## vacancy-ordered double perovskite Cs2TeBr6 (Fm-3m), S_Br center, substituted fraction x = 1/24
r²SCAN results
ΔE_sub: 2.22 eV